Relaxed structures from a DFT study of cleavage through a sheet of In on Rh sites in the (111) plane of Rh (Fm-3m); 4.0 In per nm² or 1 per 4 primitive cells of the plane, neutral cell, cut between atomic planes 2.19 Å apart

They can include metastable forms, forms that only their symmetry keeps from distorting, and reference structures, such as a clean host or a free molecule. Many lattices were held, and may come from another functional. Learned potentials proposed many of the starting structures, and made any amorphous part.

A slab (1 In and 27 Rh atoms), relaxed in r2SCAN with the first 4 atoms held:
28
Lattice="5.3743 0 0 2.6871 4.6543 0 0 0 25.7" pbc="T T F"
Rh 1.344 0.775 12.832
Rh 4.031 0.775 12.832
Rh 2.687 3.103 12.832
Rh 5.375 3.103 12.832
Rh 1.344 0.775 6.293
Rh 4.031 0.773 6.299
Rh 2.685 3.104 6.299
Rh 5.377 3.104 6.299
Rh 2.688 1.552 8.438
Rh 5.374 1.552 8.438
Rh 4.031 3.878 8.438
Rh 6.718 3.878 8.444
Rh 0.001 0 10.622
Rh 2.686 0 10.622
Rh 1.344 2.326 10.622
Rh 4.031 2.327 10.626
Rh 2.688 1.552 15.039
Rh 5.374 1.552 15.039
Rh 4.031 3.878 15.039
Rh 6.718 3.878 15.007
Rh 0.01 0.006 17.225
Rh 2.677 0.006 17.225
Rh 1.344 2.315 17.225
Rh 4.031 2.327 17.23
Rh 4.031 0.782 19.36
Rh 2.693 3.099 19.36
Rh 5.369 3.099 19.36
In 1.344 0.775 19.905

A periodic cell of the crystal with a sheet of the guest (InRh27), relaxed in r2SCAN:
{"group": "R-3m", "cell": {"a": 5.374, "c": 46.481}, "sites": [["In", "3a", 0, 0, 0], ["Rh", "6c", 0, 0, 0.143], ["Rh", "6c", 0, 0, 0.2858], ["Rh", "6c", 0, 0, 0.4297], ["Rh", "9e", 0, 0.5, 0], ["Rh", "18h", 0.0004, 0.5002, 0.4289], ["Rh", "18h", 0.0004, 0.5002, 0.857], ["Rh", "18h", 0.0047, 0.5024, 0.2846]]}
